| formula | case | functional | remark | result |
|---|---|---|---|---|
| amorphous InGaZnO4 (cooled at 270 K/ps) | metal atom (of those within 4 Å) whose 1s level changes most at interstitial H (charge +1) | HSE06 ΔSCF on r2SCAN geometries | not checked against measurements; a learned potential made the glass; some sites include a lasting rearrangement of the glass | scatter (1σ) of the core-level Ga 2p binding-energy shift (over 14 sites where that is Ga) 0.21 eV; scatter (1σ) of the core-level Zn 2p binding-energy shift (over 13 sites where that is Zn) 0.30 eV |
| amorphous In-Ga oxide (In:Ga = 1:1) | metal atom (of those within 4 Å) whose 1s level changes most at an O vacancy (charge +2) | HSE06 ΔSCF on r2SCAN geometries | not checked against measurements; a learned potential made the glass; some sites include a lasting rearrangement of the glass | scatter (1σ) of the core-level Ga 2p binding-energy shift (over 11 sites where that is Ga) 0.50 eV |
| amorphous mixed oxide of indium, gallium and zinc in the atomic proportions 1:3:2 | nearest metal to an H on metal at an O vacancy holding one H (charge +1) | r2SCAN ΔSCF | not checked against measurements; a learned potential made the glass; some sites include a lasting rearrangement of the glass | scatter (1σ) of the core-level Ga 2p binding-energy shift (over 18 sites where that is Ga) 0.26 eV |
| amorphous mixed oxide of indium, gallium and zinc in the atomic proportions 2:1:1 | metal atom (of those within 4 Å) whose 1s level changes most at interstitial H (charge +1) | HSE06 ΔSCF on r2SCAN geometries | not checked against measurements; a learned potential made the glass; some sites include a lasting rearrangement of the glass | scatter (1σ) of the core-level Ga 2p binding-energy shift (over 7 sites where that is Ga) 0.31 eV; scatter (1σ) of the core-level In 3d binding-energy shift (over 19 sites where that is In) 0.31 eV |